DFT results

Task: estimate the harmonic transition-state theory on r2SCAN+rVV10//rev-vdW-DF2 result for the reaction MoO2I2* → MoO2I* + I* on Mo(110) precovered with 5.3 I per nm² (1.12 nm² cell) (remark: the same calculation in rev-vdW-DF2 missed its lab check on clean surfaces' barriers; the layer rearranges into a higher form than its reference, and a lower one may exist; no saddle, and the path may rise further; may be too fast, as any rise to the separated fragments isn't counted).
Answer: log10 kf(200 °C) in s⁻¹ 5.7, log10 kf(300 °C) in s⁻¹ 6.9, log10 kf(400 °C) in s⁻¹ 7.7 and log10 γ (reaction probability per gas-phase collision with the surface, no blocking by the layer, 300 °C) 0.0

Task: estimate the harmonic transition-state theory on optB88-vdW//rev-vdW-DF2 result for the reaction Hf(NH)I4* + H* → Hf(NH)I3* + HI* on Hf/N-terminated HfN(100) (remark: the same calculation in rev-vdW-DF2 missed its lab check on barriers; a much lower path may exist; the path's real top is probably higher; only an estimate, as no saddle converged; a reactant or product has no intact minimum).
Answer: common logarithm of the rate constant of the forward reaction in s⁻¹ per site, at 200 °C and unit coverages -10.3, common logarithm of the rate constant of the forward reaction in s⁻¹ per site, at 300 °C and unit coverages -6.2 and common logarithm of the rate constant of the forward reaction in s⁻¹ per site, at 400 °C and unit coverages -3.3

Q: What does harmonic transition-state theory on r2SCAN+rVV10//rev-vdW-DF2 give for the surface step Al(C2H5)3Cl* → Al(C2H5)2Cl* + C2H5* on aluminum/copper-terminated θ-CuAl2(101) (remark: the same calculation in rev-vdW-DF2 missed its lab check on barriers; an earlier saddle may be higher; only an estimate, as no saddle converged)?
A: The log10 kf(200 °C) in s⁻¹ is 10.7, the log10 kf(300 °C) in s⁻¹ is 11.1, the log10 kf(400 °C) in s⁻¹ is 11.3 and the log10 of the site-normalized backward rate constant in s⁻¹ at unit coverages, 300 °C is 1.7.

Task: estimate the harmonic transition-state theory on optB88-vdW//rev-vdW-DF2 result for the step in which adsorbed CH2C(O)CCHC and adsorbed O react to give adsorbed CHC(O)CCHC and adsorbed OH on Ir(100) (remark: the same calculation in rev-vdW-DF2 missed its lab check on barriers; a lower path, on which other bonds change too, may exist).
Answer: common logarithm of the rate constant of the forward reaction in s⁻¹ per site, at 200 °C and unit coverages 3.0, common logarithm of the rate constant of the forward reaction in s⁻¹ per site, at 300 °C and unit coverages 4.9, common logarithm of the rate constant of the forward reaction in s⁻¹ per site, at 400 °C and unit coverages 6.2 and log10 of the site-normalized backward rate constant in s⁻¹ at unit coverages, 300 °C 0.7